r²SCAN+U gives Ba4CaCu2Cr4F28 [C2, No. 5] an average Bader volume per Ba atom of 23.5 Å3, an average Bader volume per Ca atom of 11.3 Å3, an average Bader volume per Cu atom of 9.3 Å3, an average Bader volume per Cr atom of 6.9 Å3 and an average Bader volume per F atom of 13.8 Å3. r²SCAN+rVV10 gives K3Na3PbCl8 [R-3m] a calculated min. direct gap (incl. SOC) of 4.06 eV. r2SCAN gives V4Ru5Ge [P4/mmm, No. 123] a T_MF of 447 K and a Weiss temperature of 445 K. r2SCAN gives Hf5Ru6Al [Immm, No. 71] an average Bader charge of Hf of 1.59 e, an average Bader charge of Ru of -1.58 e and an average Bader charge of Al of 1.51 e. r²SCAN+rVV10 gives Li3Ba2GaBi4 [P-4m2, No. 115] a formation energy from the elements of -0.76 eV/atom. r²SCAN+SOC predicts that CaZrV2O8 [I-4m2] has a magnitude of the valence-band spin splitting of 0.00 meV and a CB spin splitting of 0.00 meV. r2SCAN predicts that KCu2(SeO4)2(OH)2 [C2/m, No. 12] has an energy above hull (E_hull) of 61 meV atom⁻¹, a crystal binding energy relative to isolated atoms of 3.63 eV/atom and a density of 3.13 g/cm³. r2SCAN gives Ca4Pd2Ag3 [P-3m1, No. 164] an elastic stiffness constant C11 of 85.8 GPa, an elastic stiffness constant C12 of 47.2 GPa, an elastic stiffness constant C13 of 32.8 GPa, an elastic stiffness constant C33 of 56.2 GPa, an elastic stiffness constant C44 of 18.0 GPa and an elastic stiffness constant C14 of 1.3 GPa. r²SCAN shifted to the HSE06 gap gives LuAP [R-3c, No. 167] a direct-transition absorption onset at α = 1 × 10⁴ cm⁻¹ of 7.08 eV, a calculated blueshift of the absorption onset from the bandgap of 0.11 eV, a direct-transition absorption onset at α = 10 × 10⁴ cm⁻¹ of 7.54 eV, a coefficient of direct absorption for 589 nm light of 0.00 per μm and an ideal solar cell efficiency for a 0.5 μm thick absorber with direct absorption only of 0.0 %. r²SCAN+rVV10 gives La3HfSe6 [Pnnm, No. 58] a nearest-neighbour bond length d(Hf–Se) of 2.57 angstrom and a nearest-neighbour bond length d(La–Se) of 2.95 angstrom. r2SCAN predicts that Ba4Au2O [P21/m] has a D(E_F) with spin-orbit interaction of 0.47 per eV per atom. r2SCAN predicts that GdRh4B4 [P42/nmc, No. 137] has a ρλ product along the least favorable axis of 18.7 ×10⁻¹⁶ Ω m².